r2SCAN+rVV10 run on Bi2SbSe in R-3m finished: density ρ = 8.67 g cm⁻³, formation energy with respect to competing phases = 101 meV per atom, atomisation energy per atom = 2.74 eV atom⁻¹, density of states at the Fermi energy = 0.53 per eV per atom